| crystal | symmetry | system | method | remark | result |
|---|---|---|---|---|---|
| 2H-MoSe2 | P63/mmc | Y on Mo's site | HSE | not checked against measurements | most positive thermodynamically stable charge state 0.00 e |
| ordered InAs0.25P0.75 | No. 215 | Si incorporated on the P sublattice (SiP), alloy with ordered site occupancies | HSE | not checked against measurements | most positive thermodynamically stable charge state 0.00 e; lowest stable defect charge state -1 e |
| diamond cubic Si | Fd-3m | B on Si's site | HSE | not checked against measurements | most positive thermodynamically stable charge state 0.00 e; lowest stable defect charge state -1 e |
| alpha-germanium(II) telluride | No. 160 | Cl at an interstitial site (Cl_i) | DD-RSH-CAM | a lower state may be missing; this method missed its lab check | most positive thermodynamically stable charge state 0.00 e |
| α-AlF3 | R-3c | Si on F's site | r2SCAN with HSE06 band edges | a further charge may be stable | most positive thermodynamically stable charge state 3 e; lowest stable defect charge state -3 e |
| ZB gallium monoarsenide | - | Mg incorporated on the Ga sublattice (MgGa) | r2SCAN with HSE06 band edges | this method missed its lab check | most positive thermodynamically stable charge state 0.00 e; lowest stable defect charge state -1 e |
| zinc-blende AlP | F-43m | Ti on Al's site | HSE | this method missed its lab check | most positive thermodynamically stable charge state 1 e; lowest stable defect charge state -1 e |
| B-ditantalum pentoxide | No. 15 | Se incorporated on the O sublattice (SeO), Wyckoff position 8f, coordinated by 2 Ta at 1.92 Å on average | HSE | a further charge may be stable | most positive thermodynamically stable charge state 6 e; lowest stable defect charge state 0.00 e |
| zinc-blende AlAs | F-43m | Te on As's site | r2SCAN with HSE06 band edges | this method missed its lab check | most positive thermodynamically stable charge state 1 e; lowest stable defect charge state 0.00 e |
| 3R-MoS2 | R3m | interstitial Fe | HSE | a lower state may be missing; a further charge may be stable; this method missed its lab check | most positive thermodynamically stable charge state 2 e; lowest stable defect charge state 0.00 e |
| wurtzite aluminium nitride | No. 186 | Zn incorporated on the Al sublattice (ZnAl) | r2SCAN with HSE06 band edges | a further charge may be stable; this method missed its lab check | most positive thermodynamically stable charge state 0.00 e; lowest stable defect charge state -1 e |
| zircon-type hafnium(IV) silicate | - | In incorporated on the Hf sublattice (InHf) | r2SCAN with HSE06 band edges | a further charge may be stable; this method missed its lab check | most positive thermodynamically stable charge state 0.00 e; lowest stable defect charge state -1 e |
| 4H-carborundum | No. 186 | F at an interstitial site (F_i) | r2SCAN with HSE06 band edges | a lower state may be missing | most positive thermodynamically stable charge state 1 e; lowest stable defect charge state -1 e |
| c-boron monoarsenide | - | Ti at an interstitial site (Ti_i) | HSE | a lower state may be missing; a charge may not be stable; this method missed its lab check | most positive thermodynamically stable charge state 2 e |
| HfZrO4 | P-1 | P on Zr's site, an ordered alloy | DD-RSH-CAM | this method missed its lab check | most positive thermodynamically stable charge state 1 e; lowest stable defect charge state -1 e |
| CaF2 (calcium difluoride) | No. 225 | P incorporated on the F sublattice (PF) | r2SCAN with HSE06 band edges | the carriers may be the host's own; a charge may not be stable | most positive thermodynamically stable charge state 6 e |
| 2H-WS2 | P63/mmc | Zr on W's site | DD-RSH-CAM | - | most positive thermodynamically stable charge state 0.00 e; lowest stable defect charge state -2 e |
| zinc-blende InP | F-43m | Ca on In's site | r2SCAN+rVV10 with HSE06 band edges | this method missed its lab check | most positive thermodynamically stable charge state 0.00 e; lowest stable defect charge state -1 e |
| tetragonal barium metatitanate | - | Na at an interstitial site (Na_i) | DD-RSH-CAM | the perfect host is probably unstable at 0 K; a lower state may be missing; this method missed its lab check | most positive thermodynamically stable charge state 1 e; lowest stable defect charge state 0.00 e |
| ordered GeSe0.75S0.25 | No. 2 | Zr incorporated on the Ge sublattice (ZrGe), ordered alloy, Wyckoff position 2i with 1 S and 2 Se neighbors at an average distance of 2.53 Å | HSE | a lower state may be missing; a further charge may be stable | most positive thermodynamically stable charge state 2 e; lowest stable defect charge state 0.00 e |
| an adatom of Sb on free-standing monolayer 1T-PtSe2 | - | - | HSE | - | maximum stable defect charge q_max 1 e; lowest thermodynamically stable charge state -1 e |
| Ge-I | - | Er on Ge's site | r2SCAN with HSE06 band edges | a charge may not be stable; a further charge may be stable; this method missed its lab check | most positive thermodynamically stable charge state 1 e; lowest stable defect charge state -1 e |
| rutile germanium(IV) oxide | No. 136 | Zn incorporated on the Ge sublattice (ZnGe) | r2SCAN with HSE06 band edges | a further charge may be stable | most positive thermodynamically stable charge state 0.00 e; lowest stable defect charge state -2 e |
| ceria (ceric oxide) | - | F at an interstitial site (F_i) | DD-RSH-CAM | a lower state may be missing; the guest may have taken a host atom's site; this method missed its lab check | most positive thermodynamically stable charge state 3 e |
| zinc blende Ge0.5Si0.5 | No. 216 | Li incorporated on the Ge sublattice (LiGe) | r2SCAN with HSE06 band edges | - | most positive thermodynamically stable charge state 0.00 e |
| sinoite (disilicon dinitride oxide) | - | Se incorporated on the N sublattice (SeN) | DD-RSH-CAM | this method missed its lab check | most positive thermodynamically stable charge state 1 e; lowest stable defect charge state -3 e |
| ordered Ga0.125Al0.875N | No. 8 | P incorporated on the Al sublattice (PAl), alloy with ordered site occupancy, 4b crystallographic site with 4 adjacent nitrogen atoms, 1.89 Å away on average | r2SCAN with HSE06 band edges | a further charge may be stable | most positive thermodynamically stable charge state 2 e; lowest stable defect charge state -2 e |
| tetragonal lead(II) titanate | - | Fe incorporated on the Ti sublattice (FeTi) | r2SCAN with HSE06 band edges | a further charge may be stable; this method missed its lab check | most positive thermodynamically stable charge state 1 e; lowest stable defect charge state -2 e |
| Ta3N5 | Cmcm | Ti on Ta's site, on the 4c site with 6 N neighbours at a mean 2.08 Å | HSE | this method missed its lab check | most positive thermodynamically stable charge state 3 e; lowest stable defect charge state -1 e |
| Al3YN4 | No. 8 | W incorporated on the Y sublattice (WY), alloy with ordered site occupancies | DD-RSH-CAM | - | most positive thermodynamically stable charge state 3 e; lowest stable defect charge state 0.00 e |
| ZrSiO4 | I41/amd | interstitial Cu | r2SCAN with HSE06 band edges | a lower state may be missing; the carriers may be the host's own; a further charge may be stable | most positive thermodynamically stable charge state 3 e; lowest stable defect charge state -1 e |
| ferroelectric orthorhombic zirconium(IV) oxide | - | Cr incorporated on the Zr sublattice (CrZr) | r2SCAN with HSE06 band edges | this method missed its lab check | most positive thermodynamically stable charge state 2 e; lowest stable defect charge state -2 e |